compound & case & functional & remark & result \\
\hline
hydroxylated monoclinic HfO2(-111) surface (2.3 terminal OH/nm², 2.3 bridging OH/nm²) & Cl atom (in Cl5W; bonded to W; Cl-W 2.32 Å; one of 2 alike) of reacted WCl6 (split into Cl5W (on Hf and O) and Cl (on Hf)), coverage 0.76 per nm² & HSE06 ΔSCF on r2SCAN+rVV10 geometries & its lab check passed, but had no case like this; other products may be lower; less sure, as electrons probably drifted into a level that the hole pulls down & Cl 2p3/2 core ionization energy (relative to the vacuum level of the surface with no adsorbate, calibrated using one experimental peak) 203.90 eV \\
bond-breaking attack by aqueous H2O2, whose O–O bond stays intact, on the Ti–O bond of the Ti-silicate model cluster Ti(OSiH3)2(OH)–OSiH3 & 3 further explicit waters, etchant at 1 mol/L, a path on which the metal first binds the new group & ωB97M-V/SMD//B3LYP-D4 & this method missed its lab check; the change with temperature is unreliable; the metal has fewer neighbors than in many solids, so may react far more easily than its film; the metal may hold too few waters; ωB97M-V's barriers on metals are below measured ones; forms with a further bridge, which can be much lower, were left out & maximum Gibbs energy rise from the reactants or any minimum to a later transition state at 80 °C 58.5 kJ mol⁻¹; lg(k/s⁻¹) per bond from Eyring theory at 80 °C and c(etchant) = 1 mol/L 4.2 \\
aqueous cleavage of the Ge-O bond of Ge(OH)3-OSiH3 (a cluster model of SiGe's oxide) by oxalic acid & 3 further explicit waters, etchant at 1 mol/L, associative path & ωB97M-V/SMD//B3LYP-D4 & this method missed its lab check & G(INT3, adduct) − G(separated reactants) at 25 °C -1.8 kJ mol⁻¹; free energy of the adduct INT4 relative to the isolated reactants at 25 °C 6.6 kJ mol⁻¹; G(TS5) − G(separated reactants) for H transfer at 25 °C 19.2 kJ mol⁻¹; Gibbs energy change from the separated reactants to the fifth intermediate (adduct) at 25 °C 17.7 kJ mol⁻¹; Gibbs free energy of intermediate 6 (adduct) relative to the separated reactants at 25 °C 33.9 kJ mol⁻¹; ΔG_TS7 relative to the separated reactants, Ge-O cleavage, 25 °C 35.1 kJ mol⁻¹ \\
bare In0.5Ga0.5As(110) & etch step HBr(g) → Br (on 1 In) + H (on 1 As) (HBr splitting its H-Br bond, starting over In and As), 1.46 nm² cell & r2SCAN+rVV10 & not checked against measurements; no saddle was found; the alloy is an ordered stand-in; the barrier from the intact adsorbed state is unknown & kinetic barrier from the starting point of the reaction pathway 0.00 eV \\
elementary step CH3OH* → CH2OH* + H* on CH2CHCH2-covered Mo(321) with 2.7 preadsorbed CH2CHCH2 per nm² & 1.11 nm² cell & harmonic transition-state theory on optB88-vdW//rev-vdW-DF2 & the same calculation in rev-vdW-DF2 missed its lab check on clean surfaces' barriers; the layer rearranges into a higher form than its reference, and a lower one may exist; any barrier to entering the layer is left out & log10 of the reactive sticking probability at 300 °C, assuming no blocking by the layer -3.9 \\
bare β-Si3N4(10-10) & surface Si atom (bonded to 3 N, and to Cl of the adsorbate; 0.4 Å above the adsorbate-free surface's top heavy atom; Si-N 1.68 to 1.73 Å, Si-adsorbate Cl 2.20 Å) beside reacted ZrCl4 (split into Cl2Zr (on N and Si) and 2 × Cl (on Si)), coverage 0.76 per nm² & HSE06 ΔSCF on r2SCAN+rVV10 geometries & its lab check passed, but had no case like this; other products may be lower & Si 2p3/2 core ionization energy (relative to the vacuum level of the surface with no adsorbate, calibrated using one experimental peak) 108.73 eV; Si 2p3/2 chemical shift referenced to the substrate's own Si 2p3/2 line 1.30 eV \\
AlN & beryllium on the aluminum site neighboring carbon on the nitrogen site, charge 0 & r²SCAN & such values missed their lab check & initial-state N 1s core-level binding-energy shift relative to the perfect crystal, averaged over 3 atoms 2.2 Å from the defect center 0.00 eV; initial-state ΔBE(N 1s) vs. defect-free crystal (single atom at r = 3.3 Å from defect center) -0.08 eV; initial-state ΔBE(N 1s) vs. defect-free crystal (single atom at r = 3.9 Å from defect center) 0.03 eV; initial-state N 1s core-level binding-energy shift relative to the perfect crystal, averaged over 3 atoms 4.0 Å from the defect center 0.22 eV \\
a-InGaO (In:Ga = 1:5) & O atom (of a hydroxyl; neighbours Ga at 1.88 Å (which has 4 O), Ga at 1.89 Å (5 O); H at 1.043 Å; 1.04 Å from the defect) at interstitial H (charge +1; as a hydroxyl; nearest metals Ga at 2.3 Å, Ga at 2.6 Å, Ga at 2.8 Å, Ga at 2.8 Å and Ga at 2.8 Å), 1 eV broadening, energy scale calibrated to ZnO's measured peak & LAK with a full core hole on r2SCAN geometries & such values missed their lab check; a learned potential made the glass & O K-edge absorption onset at a cross section of 0.25 Mb 534.08 eV; intensity-weighted mean energy of the O K-edge absorption (528–548 eV) 539.93 eV; O K-edge XANES peak energy (peak 1 of 2) 536.0 eV; O K-edge absorption peak energy (2nd of 2 peaks) 540.9 eV \\
shorted metal-ferroelectric-metal structure of Pca2_1 Hf0.5Zr0.5O2(111) with Ru(0001) as top and bottom electrodes & 6 cation planes thick, ordered alloy, hcp Ru strained to fit the film, abrupt single-domain model, polarization counted from cubic fluorite, with Pt in place of the metal of the electrode's first plane at its top interface, polarized toward the top interface & r2SCAN+rVV10 & not checked against measurements & Pz(mid-film structure) − Pz(cubic fluorite) at zero field 35.2 μC cm⁻²; electric displacement field at the center of the film 36.1 μC cm⁻²; mid-film strain along the film normal, referenced to bulk with identical in-plane lattice constants 0.0 %; bulk ⟨Δz⟩ (mean out-of-plane polar cation–anion offset) 0.17 Å \\
H2O2-mediated oxidation of the Si–Si bond of Si(OH)3-Si(SiH3)(GeH3)2 (a molecular model of SiGe) in water & 3 further explicit waters, etchant at 1 mol/L, multistep oxidation & PBE0-D3(BJ)/SMD//B3LYP-D4 & this method missed its lab check; the change with temperature is unreliable & lg(k/s⁻¹) per bond from Eyring theory at 80 °C and c(etchant) = 1 mol/L -1.1 \\
Nb on N's site in free-standing monolayer h-BN & - & r2SCAN+rVV10 & the same atoms are lower as another defect; such values missed their lab check & (0/+) level relative to the valence band maximum 1.20 eV; CTL (+1/0) w.r.t. vacuum -4.84 eV; (-/0) level relative to the valence band maximum 3.74 eV; CTL (0/-1) w.r.t. vacuum -2.30 eV \\
amorphous 1:4:1 indium-gallium-zinc oxide & Zn atom (bonded to 4 O; 3.99 Å from the defect) at an O vacancy holding one H (charge +1; as H on metal; the missing O was bonded to 1 In and 2 Ga; nearest metals Ga at 2.0 Å, In at 2.1 Å, Ga at 2.2 Å, Ga at 3.1 Å and In at 3.6 Å) & LAK on r2SCAN geometries & such values missed their lab check; a learned potential made the glass & ⁶⁷Zn NQCC (C_Q) 18.4 MHz \\